First-principles data

When CSe2 (space group Pnma) (at a pressure of 4 GPa) is calculated with HSE06+D3, the computed direct band gap is 2.195 eV.
We ran OFR2 on Ti3C2N (space group Immm) and found that its E_f is -1.4 eV atom⁻¹.
When alpha-MgH2 (space group P42/mnm) is calculated with AM05, the computed energy band gap is 3.6 eV.
When Sr2SI2 (space group P-3m1) is calculated with r2SCAN+D3(BJ), the lowest photon energy hν with α ≥ 10 μm⁻¹ is 3.975 eV, the 589 nm reflectivity is 12.40 %, the n(589 nm) is 2.087, the absorption index k at 589 nm is 0.000, the n(193 nm) is 2.433 and the absorption index k at 193 nm is 1.284.
We ran HSE06 hybrid DFT on GeSb4S7 (space group P-3m1) and found that its computed energy band gap is 0.8 eV.
When the copper mercury tin telluride Cu2HgSnTe4 (space group Fmm2) is calculated with HSE06 hybrid DFT, the average volume per atom is 30 Å³ per atom.
We ran PET-MAD-S 1.6 (machine-learned potential) on Zn2InSb2 (space group I4/mmm) (+2.4% biaxial strain in the (110) plane) and found that its ΔE vs. the undeformed cell is 2.038 meV per atom and its average in-plane stress (σ_xx + σ_yy)/2 (tensile > 0) is 0.560 GPa.
We ran PET-OMat-S (machine-learned potential) on Mn5Ru intermetallic (space group P-62m) and found that its arithmetic mean of the Voigt and Reuss shear moduli is 102.6 GPa, its isotropic Young's modulus in the Voigt–Reuss–Hill (VRH) scheme is 267.5 GPa, its C11 is 370.5 GPa, its C12 is 176.5 GPa, its C13 is 143.1 GPa and its C33 is 378.5 GPa.